First-principles data

* Ba3Y2O6 (space group No. 139): r2SCAN average electron effective mass 1.30 m_0
* CuAu-type NiPt: r2SCAN net transport spin polarization along the majority-spin direction 13 %, ħω_p (minimum over directions) 6.72 eV, plasma frequency maximized over polarization directions 7.36 eV, product of bulk resistivity and electron mean free path 5.8 10⁻¹⁶ Ω m², resistivity × electron MFP, best axis 5.5 10⁻¹⁶ Ω m², resistivity × electron MFP, worst axis 6.3 10⁻¹⁶ Ω m²
* Cu5Au4Ga (space group No. 2): r2SCAN net magnetization 0.00 μB per atom
* ordered LiTa0.125Nb0.875O3 (space group No. 146): r2SCAN volume per atom 10.6 Å^3/atom
* HfTa3C2 (space group No. 164): LDA net magnetization 0.00 μB per atom
* Ba2HgI6 (space group No. 14): r2SCAN+rVV10 shear modulus μ 8 GPa, Young's modulus 22 GPa
* BaLaCuTe3 (space group No. 63): HSE06 calculated band gap 1.37 eV
* Cs16OF15 (space group No. 166): r2SCAN (remark: the magnetic order is undecided) maximum local moment m_max 0.94 Bohr magnetons, μ_0M 0.02 T, ferromagnetic stabilization energy relative to the lowest competing magnetic order 0.0 meV per magnetic atom
* MgGeSb2 (space group No. 122): HSE06 calculated band gap 1.00 eV
* MgMnTi(PO4)3 (space group No. 9): r2SCAN+U volume per atom 12.0 Å^3/atom
* InMoO4(010) surface (space group No. 65): r2SCAN VBM depth below vacuum 4.99 eV
* Mg3WO6 (space group No. 14): r2SCAN+rVV10 shear modulus μ 92 GPa, Young's modulus 231 GPa
* ordered Mg0.2Zn0.8Se (space group No. 156): HSE06 calculated smallest valence-to-conduction band separation at the same k-point 2.51 eV, bandgap calculated with spin–orbit coupling (SOC) 2.37 eV
* barite-type lead(II) sulfate: a search for surface states (r2SCAN) (remark: may differ on a face or cut of like energy) calculated intrusion of empty surface bands into the bulk gap 0.00 eV, calculated intrusion of filled surface bands into the bulk gap 0.00 eV, calculated portion of the bandgap spanned by surface states 0.00 eV
* LiSnTe2 (space group No. 15): r2SCAN calculated density 5.66 g/cm^3, formation energy with respect to competing phases 25 meV/atom, cohesion energy 2.89 eV atom⁻¹, density of states at the Fermi energy 0.37 per eV per atom
* NiAgSn2 (space group No. 164): r2SCAN+rVV10 (remark: with most of the surface rearranged) elongation of the equilibrium crystal habit 1, flatness of the minimum-surface-energy crystal shape 1.038, Wulff area fraction of the main facet family 57 %, area-averaged γ of the equilibrium crystal shape (ECS) 1.08 J/m2, formation energy E_f of 5 nm NPs 0.078 eV atom⁻¹, sphericity of the Wulff shape 0.95
* 3C-SiC (space group F-43m), Al on Si's site: the study of a defect (r2SCAN, against HSE06's band edges) defect formation energy at mid-gap under the most favorable growth conditions 1.12 eV
* PdSiSe3(20-1) surface (space group No. 12), slab: large: learned potential, on a structure that it relaxed and DFT didn't ΔE_O* (MLFF energy and relaxation, not DFT-relaxed) 1.57 eV, adsorption energy of CO predicted by a machine-learned interatomic potential on its own optimized structure, with no DFT optimization -0.12 eV, machine-learning force field (MLFF) ΔE_ads(O) − ΔE_ads(CO) after MLFF relaxation with no DFT refinement 1.69 eV
* LaY7Cr8Te8O48 (space group No. 2): r2SCAN+U calculated density 5.51 g/cm^3, formation energy with respect to competing phases 3 meV/atom
* Ba16Cu32O31Se (space group No. 44): HSE06 calculated band gap 2.61 eV
* Gd3Y5O12 (space group No. 1): r2SCAN (remark: the magnetic order is undecided) net magnetization 0.35 μB per atom
* Sn3WO6 (space group No. 15): HSEsol calculated smallest valence-to-conduction band separation at the same k-point 2.67 eV, bandgap calculated with spin–orbit coupling (SOC) 2.65 eV, calculated density 6.47 g/cm^3, formation energy with respect to competing phases 49 meV/atom
* LaRh2In2 (space group P4/nmm): r2SCAN calculated density 8.63 g/cm^3, formation energy with respect to competing phases 83 meV/atom, cohesion energy 4.56 eV atom⁻¹, density of states at the Fermi energy 0.50 per eV per atom
* K2Sn2Se5 (space group C2/c): r2SCAN bulk modulus 23 GPa
* LiLa4AlO8 (space group No. 65): HSE06 calculated smallest valence-to-conduction band separation at the same k-point 3.89 eV
* Ni7PdSi8 (space group No. 2): PBEsol shear modulus μ 81 GPa, Young's modulus 211 GPa
* Ti3SiN2 (space group No. 194), chlorine interstitial: r2SCAN volume change on inserting one Cl atom 19.7 Å³, change in total magnetic moment of the cell on adding one Cl atom 0.00 Bohr magnetons
* CaIrSn (space group No. 62): r2SCAN calculated density 8.86 g/cm^3, cohesion energy 4.80 eV atom⁻¹, density of states at the Fermi energy 0.488 per eV per atom
* BaAu2Zn3 (space group No. 12), fluorine interstitial: r2SCAN binding energy for single-F insertion 4.91 eV, volume change on inserting one F atom 10.5 Å³, change in total magnetic moment of the cell on adding one F atom 0.00 Bohr magnetons
* Hf4Co2In3Ga2 (space group No. 10): r2SCAN maximum local moment m_max 0.88 Bohr magnetons, μ_0M 0.00 T, magnitude of the spin polarisation of the Fermi-level density of states 0.00 %, ferromagnetic stabilization energy relative to the lowest competing magnetic order -20 meV per magnetic atom
* La6Mg6Pd6H (space group P-6), no spin: r2SCAN volume per atom 23.0 Å^3/atom
* MgBe15Si16As16P16 (space group No. 1): r2SCANh bandgap calculated with spin–orbit coupling (SOC) 1.76 eV, calculated density 3.33 g/cm^3, formation energy with respect to competing phases 16 meV/atom